First-principles data

At the LDA level, Ti2Al2N (space group R-3m) shows an electronic density of states near the Fermi level (within about 0.4 eV) of 0.552 states/eV per atom.

At the HSE06 level, orthorhombic Sc₃Ru₂Fe (space group Cmmm, #65) shows an electronic density of states near the Fermi level (within about 0.4 eV) of 0.370 states/eV per atom, a spin polarisation in the vicinity of the Fermi level of -10.35 % and a largest atomic spin magnetic moment of 2.969 μ_B.

At the r2SCAN level, Heusler TiCo₂Si shows an electronic density of states near the Fermi level (within about 0.4 eV) of 0.219 states/eV per atom, a spin polarisation in the vicinity of the Fermi level of 98.86 % and a largest atomic spin magnetic moment of 1.151 μ_B.

According to HSE06, In2Te (space group C2/m) has an electronic density of states near the Fermi level (within about 0.4 eV) of 0.309 states/eV per atom.

At the PBEsol level, tetragonal Ag₈InSbBi₂ (space group P4̄m2, #115) (superlattice period 1 + 1) shows an electronic density of states near the Fermi level (within about 0.4 eV) of 0.338 states/eV per atom.

At the vdW-DF3-opt1 level, tetragonal Cu₃Sn (space group I4/mmm, #139) shows an electronic density of states near the Fermi level (within about 0.4 eV) of 0.263 states/eV per atom.

According to PBEsol, tetragonal Cr₄In (space group I4/m, #87) (remark: not the ground state; doubtful) has an electronic density of states near the Fermi level (within about 0.4 eV) of 0.821 states/eV per atom.

At the PBEsol level, tetragonal Ni₂AgPb (space group I4/mmm, #139) shows an electronic density of states near the Fermi level (within about 0.4 eV) of 0.639 states/eV per atom.

At the PBEsol level, monoclinic TaNbCr₃Co (space group P2/m, #10) (superlattice period 1 + 1) shows an electronic density of states near the Fermi level (within about 0.4 eV) of 1.326 states/eV per atom, a spin polarisation in the vicinity of the Fermi level of -0.26 % and a largest atomic spin magnetic moment of 0.179 μ_B.

At the r2SCAN level, tetragonal YScAu₂Cd₂ (space group P4/mmm, #123) (superlattice period 1 + 1) shows an electronic density of states near the Fermi level (within about 0.4 eV) of 0.417 states/eV per atom.

According to PBEsol, monoclinic TiVB₂ (space group C2/m, #12) (superlattice period 4 + 4) has an electronic density of states near the Fermi level (within about 0.4 eV) of 0.454 states/eV per atom.

At the SOGGA11 level, La2AuZnGe2 (space group P-6m2) shows an electronic density of states near the Fermi level (within about 0.4 eV) of 0.613 states/eV per atom.

According to vdW-DF-C09, orthorhombic Hf₂Ti₂PdCu (space group Cmmm, #65) (superlattice period 1 + 1) has an electronic density of states near the Fermi level (within about 0.4 eV) of 0.703 states/eV per atom.

According to PBEsol, CuAl2-type Ta₂Ni has an electronic density of states near the Fermi level (within about 0.4 eV) of 0.918 states/eV per atom.

According to LDA, tetragonal Nb₂Fe (space group I4/mcm, #140) has an electronic density of states near the Fermi level (within about 0.4 eV) of 1.185 states/eV per atom.

According to r²SCAN+rVV10, NiAs-type TiSe has an electronic density of states near the Fermi level (within about 0.4 eV) of 0.642 states/eV per atom.

At the r2SCAN level, TiZnMg2 (space group P4/mmm) shows an electronic density of states near the Fermi level (within about 0.4 eV) of 0.747 states/eV per atom.

According to r2SCAN, hexagonal Mg₄NiPdAl₂ (space group P6̄m2, #187) (superlattice period 1 + 1) has an electronic density of states near the Fermi level (within about 0.4 eV) of 0.327 states/eV per atom.

At the rSCAN level, orthorhombic TiCoGe (space group Pnma, #62) shows an electronic density of states near the Fermi level (within about 0.4 eV) of 0.714 states/eV per atom.

At the LDA level, rhombohedral KErO₂ (space group R3̄m, #166) (remark: doubtful) shows an electronic density of states near the Fermi level (within about 0.4 eV) of 2.004 states/eV per atom.

According to r2SCAN, tetragonal ScHfRuCo (space group P4mm, #99) has an electronic density of states near the Fermi level (within about 0.4 eV) of 0.356 states/eV per atom, a spin polarisation in the vicinity of the Fermi level of 26.19 % and a largest atomic spin magnetic moment of 1.173 μ_B.

According to HSE06, HfLi2Au2Hg (space group Cm) has an electronic density of states near the Fermi level (within about 0.4 eV) of 0.302 states/eV per atom.

According to LDA, orthorhombic FeNiCo₆Al₄ (space group Pmmm, #47) (superlattice period 1 + 1) has an electronic density of states near the Fermi level (within about 0.4 eV) of 0.755 states/eV per atom, a spin polarisation in the vicinity of the Fermi level of -30.79 % and a largest atomic spin magnetic moment of 2.716 μ_B.

According to optB88-vdW, Cu2PdAuSn2 (space group I4mm) (1 + 1 superlattice) has an electronic density of states near the Fermi level (within about 0.4 eV) of 0.328 states/eV per atom.